At the GFN1-xTB (tight binding) level, Ga₃Al₅P₄As₄ [P1] (-4.5% uniaxial strain along [100], other dimensions held) shows a strain energy of 16.02 meV per atom and a stress along the uniaxial loading direction (positive for tension) of -6.818 GPa.
At the PET-MAD-S 1.6 (machine-learned potential) level, MgCu2O3 [Pmmn] (+4.5% shear strain between [100] and [001]) shows a strain energy of 3.780 meV per atom and a shear stress component of 2.690 GPa.
According to r2SCAN meta-GGA, Hf3NbO8 [Cmmm] (+1% uniaxial strain along [001]) has a strain energy of 0.704 meV per atom and a stress along the uniaxial loading direction (positive for tension) of 2.209 GPa.
According to r2SCAN meta-GGA, SrCd2As2 [P-3m1] (+0.8% uniaxial strain along [0001]) has a strain energy of 0.300 meV per atom and a stress along the uniaxial loading direction (positive for tension) of 0.593 GPa.
At the SevenNet-0 (machine-learned potential) level, Co₂RhMgC [P4/mmm] (+2.25% biaxial strain in the (001) plane, other dimensions held) shows a strain energy of 13.23 meV per atom and a mean biaxial stress (tension positive) of 7.553 GPa.
At the DFT-LDA level, cubic antiperovskite SnBa₃O (+3.6% biaxial strain in the (110) plane) shows a strain energy of 20.38 meV per atom and a mean biaxial stress (tension positive) of 3.029 GPa.
At the PET-MAD-S 1.6 (machine-learned potential) level, Ti3MoAl2 [Cmmm] (+3% biaxial strain in the (100) plane, other dimensions held) shows a strain energy of 25.18 meV per atom and a mean biaxial stress (tension positive) of 7.869 GPa.
At the PET-OMAD-S (machine-learned potential) level, ordered PbSe₀.₅S₀.₅ [P4/mmm] (+1.5% shear strain between [001] and [110]) shows a strain energy of 0.216 meV per atom and a shear stress component of 0.170 GPa.
At the BEEF-vdW level, MoWSSe₂Te [P3m1] (+2% biaxial strain in the (0001) plane, other dimensions held) shows a strain energy of 9.796 meV per atom and a mean biaxial stress (tension positive) of 3.475 GPa.
According to PET-OMat-S (machine-learned potential), Al₆Cu₂NiPt [P3m1] (+0.5% biaxial strain in the (0001) plane) has a strain energy of 0.581 meV per atom and a mean biaxial stress (tension positive) of 1.228 GPa.
According to SOGGA, ordered Cd₀.₄Hg₀.₆S [R3m] (+2.4% uniaxial strain along [1-100], other dimensions held) has a strain energy of 3.663 meV per atom and a stress along the uniaxial loading direction (positive for tension) of 2.124 GPa.
At the PET-OMat-S (machine-learned potential) level, Heusler Co₂MnSi [Fm3̄m] (+1% biaxial strain in the (111) plane) shows a strain energy of 2.927 meV per atom and a mean biaxial stress (tension positive) of 4.224 GPa.
At the DFT (PBEsol) level, TlSe-type InGaSe2 [I4/mcm] (+2.4% uniaxial strain along [110], other dimensions held) shows a strain energy of 2.012 meV per atom and a stress along the uniaxial loading direction (positive for tension) of 1.060 GPa.
According to PET-OMat-S (machine-learned potential), Eu₂H₃Cl [P3̄m1] (+2.4% biaxial strain in the (0001) plane) has a strain energy of 5.773 meV per atom and a mean biaxial stress (tension positive) of 2.357 GPa.
At the HSE06 hybrid DFT level, TaP [I4₁md] (+1% uniaxial strain along [001]) shows a strain energy of 1.338 meV per atom and a stress along the uniaxial loading direction (positive for tension) of 2.724 GPa.
According to PET-OMAD-S (machine-learned potential), a 2D form of MoTe₂ (+3.2% biaxial strain in its plane) has a strain energy of 20.86 meV per atom and an average in-plane stress σ_2D (+ tensile, − compressive) of 2.678 N/m.